atomic O on the Cu(100) surface, the most weakly bound atom of an adsorbed layer of 5.1 O atoms/nm² (3 per cell), with the others left on the surface, most stable site by rev-vdW-DF2 -> frozen-host frequency of the lowest-lying of the three vibrational modes of the oxygen atom 292 cm⁻¹, intermediate frequency among the three frozen-host vibrational modes of the oxygen atom 299 cm⁻¹, wavenumber ν̃ of the highest of three localised oxygen vibrations in a static lattice 509 cm⁻¹
subsurface interstitial O under the Ru/Si-terminated CsCl-type RuSi(110) surface, O coverage 9.6 atoms/nm² (7 per cell), most weakly bound atom at its most stable subsurface site within 2.15 Å of the surface, the rest staying adsorbed by rev-vdW-DF2 (remark: the layer reconstructs the surface, and other reconstructions may be lower; a whole plane shifted sideways, so it may depend on the slab's size; metastable, as a structure with another adatom moved lies lower) -> frozen-host frequency of the lowest-lying of the three vibrational modes of the oxygen atom 224 cm⁻¹, intermediate frequency among the three frozen-host vibrational modes of the oxygen atom 322 cm⁻¹, wavenumber ν̃ of the highest of three localised oxygen vibrations in a static lattice 753 cm⁻¹
O at a subsurface interstitial site of Si-terminated NbSi2(10-12), O coverage 9.8 atoms/nm² (10 per cell), most weakly bound atom at its most stable subsurface site within 2.15 Å of the surface, the rest staying adsorbed by rev-vdW-DF2 (remark: the layer reconstructs the surface, and other reconstructions may be lower; metastable, as a structure with another adatom moved lies lower) -> frozen-host frequency of the lowest-lying of the three vibrational modes of the oxygen atom 283 cm⁻¹, intermediate frequency among the three frozen-host vibrational modes of the oxygen atom 380 cm⁻¹, wavenumber ν̃ of the highest of three localised oxygen vibrations in a static lattice 775 cm⁻¹